Simulation summary

When Ba3Sn2O7 (Cmmm) ((001)-plane biaxial strain: +2%, cell clamped out of plane) is calculated with DFT-PBEsol, the computed direct gap Eg,dir is 1.856 eV.
When Cu2SiS2Te (Imm2) is calculated with DFT-HSE06, the computed direct gap Eg,dir is 1.921 eV.
We ran DFT-HSE06 on YCd2SbO6 (R3) and found that its computed direct gap Eg,dir is 3.502 eV.
When CaZnSSe (Pmm2) is calculated with DFT (LDA), the computed direct gap Eg,dir is 1.646 eV.
We ran HSE12s on CsRb2As (Fm-3m) and found that its computed direct gap Eg,dir is 1.377 eV, its direction-averaged hole mass mh (harmonic mean) is 0.884 m_e, its GH is 6.71 GPa, its Young's modulus (Voigt–Reuss–Hill average) is 17.61 GPa, its C11 is 20.57 GPa and its C12 is 13.18 GPa.
When Ba2AsCl (R-3m) (in the Ba2PCl lattice) is calculated with PBE0@PBE, the computed direct gap Eg,dir is 2.293 eV.
When ordered SnS0.2Se0.4Te0.4 (R3m) is calculated with AM05, the computed direct gap Eg,dir is 0.270 eV.
We ran PBE0 on CaMg5Se6 (C2/m) and found that its computed direct gap Eg,dir is 4.046 eV.
We ran DFT-r2SCAN on PbPtS3Se (C2/m) (in the SnPtS3Se lattice) and found that its computed direct gap Eg,dir is 0.178 eV.
We ran HISS on ordered Mg0.25Hg0.75Se0.25Te0.75 (R3m) ((0001)-plane biaxial strain: +1.6%, cell clamped out of plane) and found that its computed direct gap Eg,dir is 0.475 eV, its elastic strain energy is 5.410 meV atom⁻¹ and its mean in-plane stress (negative in compression) is 1.593 GPa.
We ran DFT-HSE06 on MgCuAs (P6_3/mmc) (remark: doubtful) and found that its computed direct gap Eg,dir is 0.370 eV.
We ran LAK on ordered Ga0.5Al0.5As0.5Sb0.5 (R3m) and found that its computed direct gap Eg,dir is 0.353 eV.